Relaxed structures from a DFT study of these cases:
- a 2-atom Co cluster on α-cristobalite SiO2(101) with 2.4 OSiMe3 and 2.4 OH per nm²
- a single Co adatom on α-cristobalite SiO2(101) with 2.4 OSiMe3 and 2.4 OH per nm²
- a 3-atom Co cluster on α-cristobalite SiO2(101) with 2.4 OSiMe3 and 2.4 OH per nm²
- a 4-atom Co cluster on α-cristobalite SiO2(101) with 2.4 OSiMe3 and 2.4 OH per nm²
- a 5-atom Co cluster on α-cristobalite SiO2(101) with 2.4 OSiMe3 and 2.4 OH per nm²
- a 6-atom Co cluster on α-cristobalite SiO2(101) with 2.4 OSiMe3 and 2.4 OH per nm²

They can include metastable forms and reference structures, such as a clean host or a free molecule. Learned potentials proposed many of the starting structures, and made any amorphous part.

A slab (C12Co2H48O64Si36, net moment 4 μB), relaxed in r2SCAN+rVV10 with the first 40 atoms held:
162
Lattice="12.8567 0 0 -2.0524 12.6918 0 0 0 30.6" pbc="T T F"
H 7.08 2.814 2
H 3.353 5.987 2
H -0.375 9.16 2
H 8.755 12.333 2
H 1.73 0.184 2.474
H 10.859 3.357 2.474
H 7.132 6.53 2.474
H 3.405 9.703 2.474
O 5.86 1.102 3.332
O 2.133 4.275 3.332
O 11.262 7.448 3.332
O 7.535 10.621 3.332
Si 6.589 2.542 3.355
Si 2.862 5.715 3.355
Si -0.866 8.888 3.355
Si 8.264 12.061 3.355
Si 2.254 0.294 3.843
O 9.266 0.518 3.774
Si 11.383 3.467 3.843
O 5.539 3.691 3.774
Si 7.656 6.64 3.843
O 1.812 6.864 3.774
Si 3.929 9.813 3.843
O 10.942 10.037 3.774
O 0 2.816 3.898
O 9.129 5.989 3.898
O 5.402 9.162 3.898
O 1.675 12.335 3.898
Si 5.232 0.017 4.345
O 2.383 1.84 4.29
Si 1.505 3.19 4.345
O 11.512 5.013 4.29
Si 10.634 6.363 4.345
O 7.785 8.186 4.29
Si 6.907 9.536 4.345
O 4.058 11.358 4.29
O 7.806 2.577 4.414
O 4.078 5.75 4.414
O 0.351 8.923 4.414
O 9.48 12.096 4.414
Si 9.105 1.724 4.837
Si 5.375 4.892 4.847
Si 1.647 8.068 4.834
O 10.411 2.673 4.865
O 6.681 5.844 4.865
O 2.957 9.012 4.863
Si 10.782 11.231 4.854
O -0.779 12.197 4.864
O 5.255 0.635 5.838
O 1.527 3.841 5.836
O 10.672 6.994 5.83
O 6.929 10.146 5.846
O 8.907 1.137 6.322
O 5.171 4.298 6.333
O 1.41 7.457 6.302
O 10.627 10.606 6.336
O 0.417 1.944 7.201
O 2.098 11.399 7.218
Si 4.803 0.179 7.322
Si 1.095 3.409 7.328
O 9.568 5.108 7.257
Si 10.234 6.582 7.325
O 5.864 8.234 7.282
Si 6.488 9.725 7.343
O 3.629 6.888 7.616
Si 2.146 7.513 7.732
O 11.069 0.617 7.778
Si 9.563 1.198 7.79
O 7.344 3.767 7.752
Si 5.833 4.324 7.805
Si -1.594 10.674 7.828
O 3.693 1.212 7.886
O 9.147 7.629 7.889
O -0.097 10.083 7.892
O 5.378 10.746 7.921
O 0.004 4.405 7.989
Si 12.58 0.909 8.223
O 6.077 0.246 8.307
O 2.361 3.407 8.326
Si 8.833 4.099 8.29
O 11.52 6.624 8.298
Si 5.073 7.219 8.264
O 2.266 9.019 8.289
O 7.748 9.793 8.345
Si 1.433 10.415 8.332
O -1.515 12.228 8.285
O 9.653 2.709 8.364
O 5.893 5.832 8.401
O 8.678 0.272 8.749
O 1.282 6.614 8.747
Si 3.599 2.502 8.844
O 4.953 3.381 8.775
O 10.322 9.822 8.822
Si 5.277 12.074 8.845
Si -0.089 5.771 8.863
Si 8.989 8.907 8.876
O -0.165 1.551 9.747
O 8.849 4.707 9.792
O 4.946 7.821 9.764
O 1.622 11.054 9.788
H 12.273 2.406 9.912
H 8.419 5.553 9.946
H 4.546 8.691 9.87
H -0.042 8.562 10.34
O 3.317 2.044 10.376
O -0.291 5.455 10.431
O 8.714 8.369 10.357
H 0.873 11.4 10.357
O 5.11 11.682 10.391
H 7.706 2.083 10.578
H 11.151 8.264 10.847
H 5.989 1.786 10.861
H 3.805 5.099 10.864
Co 1.349 0.715 10.968
C -0.667 8.211 11.165
C 6.983 1.698 11.303
H 9.832 0.122 11.389
H 0.927 3.709 11.437
H 5.242 4.206 11.366
H 2.293 6.953 11.408
H 6.355 9.907 11.374
C 4.212 4.448 11.641
H 7.01 6.075 11.637
Si -0.125 6.519 11.718
Si 3.256 2.863 11.847
Si 5.345 12.626 11.751
Si 8.135 8.246 11.907
Co -0.695 11.462 11.933
H 5.684 8.415 12.023
H -0.53 8.925 11.989
H 8.691 5.79 12.121
C 6.508 9.122 12.115
H 7.032 2.354 12.176
C 1.435 3.1 12.186
C 1.65 6.684 12.248
H 0.898 2.13 12.303
C 7.83 6.443 12.263
C 7.143 12.592 12.25
H 4.242 5.02 12.571
H 2.05 5.784 12.711
H 9.699 9.982 12.712
H 7.468 11.64 12.668
H 3.189 11.903 12.679
H 10.649 5.764 12.826
H 9.386 0.673 13.001
H 1.716 7.494 12.981
C 4.221 11.902 13.039
C 11.702 5.824 13.099
H 10.298 8.376 13.142
C 9.399 8.986 13.059
H 6.457 9.578 13.106
H 5.047 1.735 13.151
C 3.969 1.855 13.226
H 1.304 3.581 13.16
H 4.5 10.866 13.239
H 3.504 0.868 13.26
H 7.501 6.334 13.301
H 12.035 4.815 13.352
H 11.783 6.438 13.999
H 4.255 12.451 13.982
H 8.975 9.096 14.06
H 3.753 2.364 14.171

A slab (C12Co2H48O64Si36, net moment 4 μB), relaxed in r2SCAN+rVV10 with the first 40 atoms held:
162
Lattice="12.8567 0 0 -2.0524 12.6918 0 0 0 30.6" pbc="T T F"
H 7.08 2.814 2
H 3.353 5.987 2
H -0.375 9.16 2
H 8.755 12.333 2
H 1.73 0.184 2.474
H 10.859 3.357 2.474
H 7.132 6.53 2.474
H 3.405 9.703 2.474
O 5.86 1.102 3.332
O 2.133 4.275 3.332
O 11.262 7.448 3.332
O 7.535 10.621 3.332
Si 6.589 2.542 3.355
Si 2.862 5.715 3.355
Si -0.866 8.888 3.355
Si 8.264 12.061 3.355
Si 2.254 0.294 3.843
O 9.266 0.518 3.774
Si 11.383 3.467 3.843
O 5.539 3.691 3.774
Si 7.656 6.64 3.843
O 1.812 6.864 3.774
Si 3.929 9.813 3.843
O 10.942 10.037 3.774
O 0 2.816 3.898
O 9.129 5.989 3.898
O 5.402 9.162 3.898
O 1.675 12.335 3.898
Si 5.232 0.017 4.345
O 2.383 1.84 4.29
Si 1.505 3.19 4.345
O 11.512 5.013 4.29
Si 10.634 6.363 4.345
O 7.785 8.186 4.29
Si 6.907 9.536 4.345
O 4.058 11.358 4.29
O 7.806 2.577 4.414
O 4.078 5.75 4.414
O 0.351 8.923 4.414
O 9.48 12.096 4.414
Si 9.102 1.723 4.835
Si 5.376 4.892 4.849
Si 1.648 8.066 4.84
O 10.413 2.668 4.869
O 6.682 5.845 4.867
O 2.956 9.015 4.867
Si 10.781 11.235 4.854
O -0.777 12.199 4.869
O 5.259 0.626 5.841
O 1.533 3.819 5.841
O 10.676 7.003 5.829
O 6.935 10.158 5.843
O 8.87 1.129 6.311
O 5.181 4.295 6.335
O 1.422 7.457 6.313
O 10.62 10.642 6.352
O 9.623 5.062 7.218
O 5.854 8.239 7.246
Si 4.839 0.201 7.346
O 0.512 1.907 7.287
Si 10.249 6.551 7.319
Si 6.497 9.72 7.337
O 2.139 11.414 7.297
Si 1.145 3.402 7.351
O 11.092 0.612 7.634
O 3.636 6.889 7.648
O 7.379 3.771 7.726
Si 9.581 1.177 7.753
Si 5.869 4.335 7.798
Si 2.148 7.507 7.753
Si -1.601 10.637 7.843
O 3.743 1.249 7.899
O 9.129 7.556 7.9
O -0.087 10.101 7.863
O 5.395 10.738 7.939
O 0.021 4.383 7.973
Si 12.555 0.89 8.221
O 6.14 0.276 8.299
O 9.682 2.678 8.344
O 2.423 3.455 8.325
Si 8.873 4.076 8.264
O 11.535 6.605 8.291
Si 5.096 7.224 8.257
O 2.257 9.013 8.318
O 7.766 9.756 8.331
O 5.938 5.85 8.374
Si 1.431 10.412 8.366
O -1.573 12.176 8.409
O 8.749 0.232 8.742
O 5.008 3.412 8.795
O 1.283 6.597 8.76
O 10.338 9.73 8.801
Si 5.317 12.077 8.849
Si 3.648 2.538 8.869
Si -0.082 5.739 8.861
Si 8.985 8.845 8.875
O 12.546 1.376 9.794
O 8.909 4.691 9.762
O 5.02 7.832 9.76
O 1.543 11.029 9.842
H 8.41 5.491 9.949
H 4.605 8.69 9.888
H 12.331 2.268 10.087
O 3.375 2.075 10.378
O -0.298 5.375 10.412
O 8.707 8.339 10.365
H 0.756 11.253 10.409
O 5.136 11.707 10.399
H -0.049 8.473 10.475
H 7.675 2.137 10.614
Co -1.251 12.507 10.717
H 11.111 8.152 10.842
H 5.975 1.77 10.927
H 3.836 5.068 11.089
C -0.733 8.084 11.235
H 9.86 0.333 11.322
C 6.982 1.71 11.344
H 6.385 9.902 11.317
H 0.911 3.618 11.442
H 6.828 6.073 11.36
H 5.24 4.136 11.609
H 2.201 6.861 11.59
C 4.197 4.365 11.844
Si -0.216 6.377 11.753
Si 5.411 12.648 11.756
Si 3.217 2.779 11.882
Si 8.06 8.146 11.881
H 8.408 5.649 12.061
C 7.583 6.359 12.1
H 5.638 8.529 12.124
H -0.669 8.771 12.088
C 6.522 9.167 12.109
H 0.935 2.003 12.203
H 7.023 2.348 12.231
C 1.398 2.999 12.198
C 7.23 12.656 12.173
C 1.526 6.534 12.385
Co -0.678 11.261 12.392
H 7.63 11.68 12.447
H 10.507 5.513 12.648
H 4.178 4.878 12.808
H 1.922 5.615 12.812
H 3.32 11.844 12.758
H 9.707 9.68 12.902
H 9.468 0.643 13.01
C 11.531 5.586 13.017
H 3.441 0.637 13.051
H 7.106 6.246 13.079
C 9.33 8.676 13.133
H 6.57 9.703 13.058
C 4.36 11.895 13.09
C 3.87 1.635 13.186
H 4.955 1.554 13.18
H 1.217 3.45 13.176
H 11.877 4.572 13.229
H 1.544 7.302 13.164
H 10.184 8.002 13.179
H 4.688 10.878 13.309
H 11.517 6.138 13.959
H 4.392 12.47 14.018
H 8.871 8.707 14.125
H 3.564 1.997 14.172

A slab (C12Co2H48O64Si36, net moment 4 μB), relaxed in r2SCAN+rVV10 with the first 40 atoms held:
162
Lattice="12.8567 0 0 -2.0524 12.6918 0 0 0 30.6" pbc="T T F"
H 7.08 2.814 2
H 3.353 5.987 2
H -0.375 9.16 2
H 8.755 12.333 2
H 1.73 0.184 2.474
H 10.859 3.357 2.474
H 7.132 6.53 2.474
H 3.405 9.703 2.474
O 5.86 1.102 3.332
O 2.133 4.275 3.332
O 11.262 7.448 3.332
O 7.535 10.621 3.332
Si 6.589 2.542 3.355
Si 2.862 5.715 3.355
Si -0.866 8.888 3.355
Si 8.264 12.061 3.355
Si 2.254 0.294 3.843
O 9.266 0.518 3.774
Si 11.383 3.467 3.843
O 5.539 3.691 3.774
Si 7.656 6.64 3.843
O 1.812 6.864 3.774
Si 3.929 9.813 3.843
O 10.942 10.037 3.774
O 0 2.816 3.898
O 9.129 5.989 3.898
O 5.402 9.162 3.898
O 1.675 12.335 3.898
Si 5.232 0.017 4.345
O 2.383 1.84 4.29
Si 1.505 3.19 4.345
O 11.512 5.013 4.29
Si 10.634 6.363 4.345
O 7.785 8.186 4.29
Si 6.907 9.536 4.345
O 4.058 11.358 4.29
O 7.806 2.577 4.414
O 4.078 5.75 4.414
O 0.351 8.923 4.414
O 9.48 12.096 4.414
Si 9.106 1.718 4.843
Si 5.376 4.893 4.849
Si 1.646 8.072 4.833
O 10.406 2.676 4.867
O 6.683 5.843 4.867
O 2.958 9.013 4.866
Si 10.777 11.234 4.852
O -0.774 12.188 4.865
O 5.281 0.63 5.842
O 10.691 7.019 5.818
O 6.978 10.149 5.84
O 1.485 3.796 5.856
O 8.917 1.111 6.325
O 5.177 4.312 6.343
O 1.39 7.499 6.312
O 10.569 10.624 6.333
O 9.478 5.166 7.175
O 5.787 8.292 7.236
O 1.995 11.472 7.22
Si 4.761 0.229 7.318
O 0.357 1.947 7.315
Si 10.187 6.625 7.291
Si 6.464 9.758 7.317
Si 1.029 3.413 7.367
O 3.566 6.946 7.663
Si 9.55 1.19 7.81
O 3.684 1.316 7.823
O 7.297 3.819 7.85
Si 5.783 4.39 7.839
Si 2.083 7.569 7.762
O 9.086 7.685 7.802
O -0.166 10.064 7.825
Si -1.653 10.698 7.821
O 5.365 10.841 7.787
O 11.033 0.575 7.864
O -0.046 4.476 7.956
Si 8.827 4.124 8.213
O 9.649 2.747 8.273
O 11.413 6.633 8.33
Si 5.025 7.295 8.259
O 2.198 9.085 8.33
Si 1.333 10.454 8.297
O -1.522 12.225 8.318
O 5.985 0.235 8.372
Si 12.538 0.914 8.375
O 2.31 3.469 8.35
O 5.854 5.913 8.387
O 7.667 9.792 8.393
O 8.584 0.354 8.786
Si 3.551 2.562 8.847
O 4.89 3.477 8.814
O 1.183 6.688 8.752
O 10.26 9.844 8.821
Si 5.235 12.079 8.82
Si -0.163 5.802 8.876
Si 8.942 8.91 8.856
O 9.016 4.737 9.74
O 4.934 7.931 9.744
O 1.396 11.09 9.79
O -0.218 1.489 9.867
H 4.569 8.815 9.855
H 1.003 11.958 9.931
H 8.691 5.619 9.963
O 3.324 1.991 10.331
O 8.717 8.277 10.313
O 5.09 11.483 10.308
H 11.878 1.88 10.376
H 0.158 8.643 10.371
O -0.359 5.532 10.453
H 11.356 8.352 10.88
H 5.801 1.448 11.011
H 7.543 1.799 11.026
Co 10.063 3.52 11.024
H 2.461 6.715 11.064
C -0.46 8.293 11.2
H 0.968 3.722 11.37
H 4.118 4.798 11.396
C 6.727 1.308 11.571
H 6.262 9.51 11.581
Si 0.056 6.576 11.705
Si 5.09 12.206 11.81
H 7.538 12.389 11.753
Si 3.126 2.571 11.883
H 5.348 3.658 11.933
H 5.866 7.838 11.945
Si 8.313 8.166 11.918
H 7.688 5.767 11.953
C 1.895 6.596 11.99
H -0.314 9.001 12.02
C 1.36 3.066 12.147
C 4.322 3.989 12.101
H 9.45 5.934 12.107
Co 10.484 1.781 12.246
H 0.726 2.176 12.156
C 6.543 8.654 12.195
H 2.891 11.242 12.342
C 8.489 6.37 12.393
H 6.64 1.825 12.529
H 2.244 5.697 12.495
H 9.52 10.26 12.452
C 6.813 12.139 12.543
H 2.136 7.45 12.633
H 2.904 0.29 12.791
C 3.872 11.234 12.821
C 9.44 9.27 12.908
H 4.2 10.194 12.894
H 10.448 8.866 12.996
H 7.098 11.181 12.975
H 4.537 0.892 13.088
C 3.488 1.175 13.058
H 1.244 3.567 13.112
H 4.261 4.407 13.109
H 11.966 4.894 13.246
H 6.392 8.919 13.245
H 8.936 0.206 13.335
C -0.791 5.983 13.253
H 11.07 6.403 13.388
H 8.402 6.253 13.476
H 3.764 11.625 13.835
H 9.042 9.4 13.918
H 3.189 1.467 14.069
H -0.195 6.267 14.125

A slab (C12Co2H48O64Si36, net moment 4 μB), relaxed in r2SCAN+rVV10 with the first 40 atoms held:
162
Lattice="12.8567 0 0 -2.0524 12.6918 0 0 0 30.6" pbc="T T F"
H 7.08 2.814 2
H 3.353 5.987 2
H -0.375 9.16 2
H 8.755 12.333 2
H 1.73 0.184 2.474
H 10.859 3.357 2.474
H 7.132 6.53 2.474
H 3.405 9.703 2.474
O 5.86 1.102 3.332
O 2.133 4.275 3.332
O 11.262 7.448 3.332
O 7.535 10.621 3.332
Si 6.589 2.542 3.355
Si 2.862 5.715 3.355
Si -0.866 8.888 3.355
Si 8.264 12.061 3.355
Si 2.254 0.294 3.843
O 9.266 0.518 3.774
Si 11.383 3.467 3.843
O 5.539 3.691 3.774
Si 7.656 6.64 3.843
O 1.812 6.864 3.774
Si 3.929 9.813 3.843
O 10.942 10.037 3.774
O 0 2.816 3.898
O 9.129 5.989 3.898
O 5.402 9.162 3.898
O 1.675 12.335 3.898
Si 5.232 0.017 4.345
O 2.383 1.84 4.29
Si 1.505 3.19 4.345
O 11.512 5.013 4.29
Si 10.634 6.363 4.345
O 7.785 8.186 4.29
Si 6.907 9.536 4.345
O 4.058 11.358 4.29
O 7.806 2.577 4.414
O 4.078 5.75 4.414
O 0.351 8.923 4.414
O 9.48 12.096 4.414
Si 9.106 1.717 4.844
Si 5.376 4.892 4.85
Si 1.647 8.071 4.834
O 10.406 2.678 4.87
O 6.684 5.843 4.869
O 2.959 9.014 4.868
Si 10.777 11.233 4.854
O -0.774 12.188 4.867
O 5.284 0.633 5.841
O 10.691 7.021 5.818
O 6.98 10.154 5.838
O 1.488 3.8 5.855
O 8.913 1.11 6.326
O 5.174 4.309 6.344
O 1.39 7.497 6.313
O 10.569 10.621 6.334
O 9.499 5.16 7.188
O 5.808 8.282 7.233
O 2.008 11.469 7.218
Si 4.772 0.228 7.319
O 0.367 1.946 7.32
Si 10.199 6.623 7.295
Si 6.474 9.754 7.316
Si 1.038 3.414 7.368
O 3.577 6.944 7.651
Si 9.555 1.183 7.809
O 3.69 1.308 7.832
O 7.304 3.816 7.84
Si 5.788 4.385 7.836
Si 2.093 7.566 7.759
O 9.093 7.674 7.817
O -0.158 10.06 7.821
Si -1.646 10.694 7.82
O 5.367 10.827 7.794
O 11.04 0.573 7.858
O -0.038 4.471 7.967
Si 8.833 4.116 8.214
O 9.651 2.737 8.284
O 2.322 3.472 8.35
O 11.429 6.638 8.33
Si 5.035 7.29 8.253
O 2.209 9.081 8.33
Si 1.342 10.45 8.291
O -1.513 12.221 8.32
O 5.998 0.234 8.372
Si 12.545 0.91 8.374
O 5.861 5.905 8.391
O 7.68 9.794 8.39
O 8.597 0.34 8.789
Si 3.559 2.561 8.85
O 4.903 3.469 8.818
O 1.203 6.682 8.756
O 10.273 9.839 8.824
Si 5.244 12.07 8.823
Si -0.149 5.804 8.879
Si 8.951 8.91 8.86
O 9.007 4.725 9.746
O 4.939 7.928 9.738
H 4.574 8.813 9.848
O 1.404 11.086 9.785
O -0.218 1.477 9.87
H 1.006 11.952 9.927
H 8.672 5.602 9.972
O 3.328 1.994 10.335
O 8.719 8.29 10.321
O 5.094 11.48 10.313
H 11.888 1.884 10.378
H 0.138 8.65 10.362
O -0.349 5.539 10.456
H 11.345 8.352 10.896
H 5.802 1.45 11.008
H 7.546 1.79 11.029
Co 10.026 3.515 11.045
H 2.468 6.738 11.067
C -0.466 8.299 11.201
H 0.979 3.741 11.373
H 4.129 4.804 11.393
C 6.725 1.305 11.571
H 6.25 9.505 11.589
Si 0.064 6.587 11.706
Si 5.078 12.202 11.817
H 7.527 12.39 11.804
Si 3.131 2.58 11.886
H 5.354 3.665 11.942
H 7.695 5.77 11.948
H 5.864 7.828 11.94
Si 8.308 8.172 11.924
C 1.903 6.614 11.993
H -0.313 9.012 12.016
H 0.73 2.188 12.142
C 1.365 3.077 12.146
C 4.327 3.998 12.102
H 9.457 5.943 12.111
C 6.535 8.647 12.199
Co 10.533 1.82 12.293
H 2.868 11.241 12.315
C 8.492 6.375 12.392
H 6.637 1.826 12.528
H 2.257 5.715 12.495
H 9.5 10.267 12.477
H 2.141 7.467 12.638
C 6.788 12.129 12.575
H 2.902 0.304 12.805
C 3.843 11.231 12.808
C 9.429 9.272 12.924
H 4.167 10.19 12.881
H 10.44 8.876 13.008
H 7.063 11.165 13
H 4.538 0.901 13.096
C 3.49 1.189 13.067
H 1.243 3.57 13.115
H 4.261 4.42 13.108
H 6.376 8.905 13.249
H 11.989 4.904 13.256
C -0.779 5.994 13.256
H 8.899 0.187 13.375
H 11.077 6.403 13.388
H 8.399 6.253 13.475
H 3.72 11.616 13.822
H 9.031 9.391 13.936
H 3.194 1.484 14.078
H -0.188 6.29 14.128

A slab (C12Co2H48O64Si36, net moment 4 μB), relaxed in r2SCAN+rVV10 with the first 40 atoms held:
162
Lattice="12.8567 0 0 -2.0524 12.6918 0 0 0 30.6" pbc="T T F"
H 7.08 2.814 2
H 3.353 5.987 2
H -0.375 9.16 2
H 8.755 12.333 2
H 1.73 0.184 2.474
H 10.859 3.357 2.474
H 7.132 6.53 2.474
H 3.405 9.703 2.474
O 5.86 1.102 3.332
O 2.133 4.275 3.332
O 11.262 7.448 3.332
O 7.535 10.621 3.332
Si 6.589 2.542 3.355
Si 2.862 5.715 3.355
Si -0.866 8.888 3.355
Si 8.264 12.061 3.355
Si 2.254 0.294 3.843
O 9.266 0.518 3.774
Si 11.383 3.467 3.843
O 5.539 3.691 3.774
Si 7.656 6.64 3.843
O 1.812 6.864 3.774
Si 3.929 9.813 3.843
O 10.942 10.037 3.774
O 0 2.816 3.898
O 9.129 5.989 3.898
O 5.402 9.162 3.898
O 1.675 12.335 3.898
Si 5.232 0.017 4.345
O 2.383 1.84 4.29
Si 1.505 3.19 4.345
O 11.512 5.013 4.29
Si 10.634 6.363 4.345
O 7.785 8.186 4.29
Si 6.907 9.536 4.345
O 4.058 11.358 4.29
O 7.806 2.577 4.414
O 4.078 5.75 4.414
O 0.351 8.923 4.414
O 9.48 12.096 4.414
Si 9.105 1.724 4.833
Si 5.377 4.892 4.849
Si 1.648 8.068 4.839
O 10.412 2.672 4.867
O 6.682 5.846 4.866
O 2.957 9.015 4.865
Si 10.778 11.23 4.851
O -0.781 12.196 4.867
O 5.262 0.643 5.832
O 1.53 3.822 5.839
O 10.676 7.005 5.827
O 6.931 10.157 5.846
O 8.893 1.128 6.312
O 5.19 4.306 6.341
O 1.426 7.474 6.32
O 10.599 10.579 6.319
O 9.531 5.149 7.245
Si 4.773 0.268 7.328
O 0.359 2.03 7.323
Si 1.076 3.479 7.348
Si 10.19 6.624 7.317
O 5.771 8.314 7.278
Si 6.451 9.78 7.344
O 2.033 11.5 7.272
O 11.053 0.587 7.746
O 3.587 6.912 7.724
Si 9.566 1.215 7.77
O 3.701 1.367 7.822
O 7.34 3.787 7.815
Si 5.838 4.379 7.822
Si 2.119 7.585 7.772
O 9.087 7.681 7.833
Si -1.611 10.671 7.803
O 0.001 4.556 7.891
O -0.121 10.057 7.854
O 5.367 10.843 7.897
Si 12.55 0.893 8.242
O -1.493 12.241 8.188
O 6.04 0.32 8.327
O 9.702 2.74 8.294
Si 8.852 4.114 8.29
O 11.441 6.696 8.337
Si 5.059 7.271 8.289
O 2.275 9.109 8.277
Si 1.378 10.467 8.341
O 2.331 3.516 8.356
O 5.925 5.908 8.358
O 7.692 9.814 8.378
O 8.65 0.359 8.764
O 4.923 3.508 8.819
Si -0.137 5.851 8.847
O 1.191 6.769 8.807
O 10.294 9.835 8.81
Si 5.252 12.154 8.845
Si 3.58 2.604 8.852
Si 8.951 8.926 8.864
O 12.59 1.351 9.831
O 8.941 4.69 9.802
O 5.012 7.856 9.803
O 1.452 11.104 9.814
H 4.599 8.714 9.944
H 8.384 5.437 10.039
H 12.222 2.202 10.096
O 3.319 2.079 10.343
O -0.342 5.417 10.386
O 8.74 8.364 10.352
H 0.623 11.213 10.36
O 5.091 11.757 10.393
H 7.498 2.221 10.614
H -0.138 8.531 10.714
H 5.842 1.741 10.987
H 10.989 8.089 10.956
H 6.676 6.132 11.06
H 6.372 9.917 11.125
Co -1.56 12.544 11.136
H 9.772 0.727 11.254
H 3.754 4.989 11.3
C 6.865 1.741 11.366
H 0.805 3.501 11.435
C -0.869 8.068 11.398
Co -1.22 10.391 11.422
Si 7.467 0.015 11.733
H 2.089 6.873 11.677
H 5.145 4.03 11.794
Si -0.306 6.314 11.784
Si 7.965 8.13 11.806
Si 3.119 2.651 11.888
C 7.326 6.381 11.904
C 9.306 0.125 12.038
C 4.095 4.235 12.014
H 8.103 5.621 12.009
C 6.552 9.314 12.013
H 7.77 11.856 12.057
C 1.294 2.893 12.198
H 5.629 8.779 12.245
H 0.803 1.909 12.253
H 6.899 2.367 12.262
C 1.419 6.481 12.446
H -0.863 8.6 12.37
H 10.398 5.393 12.555
H 1.831 5.541 12.807
H 6.697 6.308 12.796
H 6.764 9.994 12.838
H 3.275 0.406 12.854
H 3.446 11.769 12.865
H 9.497 0.623 12.993
H 4.041 4.673 13.013
C 11.41 5.447 12.963
H 4.787 1.291 13.133
C 3.704 1.381 13.102
H 11.754 4.422 13.118
H 9.619 9.431 13.108
C 4.488 11.931 13.146
H 1.134 3.365 13.171
C 9.164 8.437 13.196
H 1.422 7.191 13.279
H 9.961 7.699 13.26
H 4.911 10.966 13.423
H 11.365 5.936 13.939
H 4.502 12.57 14.032
H 3.359 1.646 14.106
H 8.61 8.408 14.139

A slab (C12Co2H48O64Si36, net moment 4 μB), relaxed in r2SCAN+rVV10 with the first 40 atoms held:
162
Lattice="12.8567 0 0 -2.0524 12.6918 0 0 0 30.6" pbc="T T F"
H 7.08 2.814 2
H 3.353 5.987 2
H -0.375 9.16 2
H 8.755 12.333 2
H 1.73 0.184 2.474
H 10.859 3.357 2.474
H 7.132 6.53 2.474
H 3.405 9.703 2.474
O 5.86 1.102 3.332
O 2.133 4.275 3.332
O 11.262 7.448 3.332
O 7.535 10.621 3.332
Si 6.589 2.542 3.355
Si 2.862 5.715 3.355
Si -0.866 8.888 3.355
Si 8.264 12.061 3.355
Si 2.254 0.294 3.843
O 9.266 0.518 3.774
Si 11.383 3.467 3.843
O 5.539 3.691 3.774
Si 7.656 6.64 3.843
O 1.812 6.864 3.774
Si 3.929 9.813 3.843
O 10.942 10.037 3.774
O 0 2.816 3.898
O 9.129 5.989 3.898
O 5.402 9.162 3.898
O 1.675 12.335 3.898
Si 5.232 0.017 4.345
O 2.383 1.84 4.29
Si 1.505 3.19 4.345
O 11.512 5.013 4.29
Si 10.634 6.363 4.345
O 7.785 8.186 4.29
Si 6.907 9.536 4.345
O 4.058 11.358 4.29
O 7.806 2.577 4.414
O 4.078 5.75 4.414
O 0.351 8.923 4.414
O 9.48 12.096 4.414
Si 9.105 1.718 4.842
Si 5.371 4.893 4.838
Si 1.65 8.072 4.832
O 10.404 2.679 4.868
O 6.683 5.838 4.867
O 2.959 9.017 4.864
Si 10.777 11.234 4.852
O -0.775 12.19 4.865
O 5.3 0.654 5.831
O 6.967 10.16 5.838
O 1.494 3.783 5.866
O 10.697 6.957 5.852
O 8.923 1.097 6.316
O 5.105 4.306 6.314
O 1.437 7.492 6.316
O 10.585 10.605 6.325
O 2.118 11.409 7.149
O 6.002 8.168 7.22
Si 4.862 0.169 7.306
Si 6.566 9.678 7.325
O 0.494 1.934 7.429
Si 1.162 3.395 7.41
O 9.698 5.061 7.36
Si 10.324 6.555 7.369
O 7.379 3.808 7.485
O 3.7 6.978 7.574
O 11.125 0.614 7.745
Si 5.866 4.315 7.732
Si 2.208 7.565 7.727
O -0.08 10.055 7.73
Si 9.601 1.11 7.782
Si -1.58 10.662 7.789
O 3.765 1.184 7.913
O 9.202 7.567 7.93
O 5.403 10.63 7.917
O 0.129 4.438 8.099
Si 8.801 4.031 8.203
Si 5.158 7.22 8.223
Si 1.412 10.432 8.233
O 6.132 0.154 8.3
O 2.516 3.451 8.298
O 11.612 6.635 8.338
O 2.283 9.071 8.318
O 7.824 9.76 8.328
O -1.469 12.179 8.309
Si 12.595 0.869 8.398
O 9.548 2.621 8.381
O 5.916 5.801 8.377
O 8.739 0.135 8.723
O 5.107 3.322 8.743
Si 3.711 2.507 8.837
O 1.386 6.653 8.753
O 10.395 9.771 8.806
Si 5.325 11.963 8.835
Si 0.019 5.816 8.93
Si 9.056 8.873 8.884
O 8.524 4.544 9.749
O 5.069 7.846 9.716
O 1.444 11.103 9.711
H 4.75 8.748 9.825
H 0.988 11.942 9.832
O 12.57 1.27 9.946
H 8.331 5.475 9.913
H 0.047 8.732 10.077
H 12.037 2.042 10.332
O 3.483 2.054 10.364
O 8.784 8.364 10.373
O 5.146 11.536 10.373
O -0.082 5.688 10.554
H 7.778 1.907 10.712
Co 10.031 3.622 10.883
H 11.381 8.44 10.898
H 6.053 1.607 10.951
H 2.668 7.165 11.028
C -0.397 8.488 11.042
H 1.381 4.012 11.247
H 4.277 4.992 11.15
C 7.038 1.496 11.408
H 7.847 12.512 11.407
Co 12.071 3.829 11.566
H 6.37 9.636 11.612
H 5.569 3.913 11.675
Si 0.28 6.893 11.693
H -0.179 9.32 11.715
Si 5.408 12.41 11.776
Si 3.386 2.779 11.853
C 4.548 4.235 11.891
H 0.965 2.429 11.98
H 7.638 5.865 12.021
C 2.118 7.007 11.956
H 5.921 7.984 12.016
Si 8.378 8.226 11.973
C 1.61 3.314 12.062
H 9.411 5.933 12.061
C 6.625 8.785 12.244
H 7.079 2.108 12.313
C 7.199 12.333 12.27
H 2.518 6.115 12.441
C 8.494 6.42 12.419
H 9.69 10.251 12.54
H 2.327 7.857 12.613
H 7.48 11.383 12.724
H 3.254 11.625 12.685
H 4.547 4.718 12.872
H 9.469 0.437 12.987
H 3.203 0.611 13.007
H 1.452 3.804 13.026
C 9.559 9.258 12.978
C 4.288 11.628 13.038
H 10.543 8.798 13.059
H 4.843 1.249 13.154
C 3.789 1.522 13.154
H 11.249 6.351 13.233
H 4.584 10.59 13.204
C -0.522 6.412 13.302
H 6.485 9.083 13.286
H 8.466 6.292 13.505
H -0.171 5.449 13.684
H 9.171 9.391 13.992
H 4.321 12.145 14
H 3.545 1.915 14.144
H -0.268 7.168 14.053
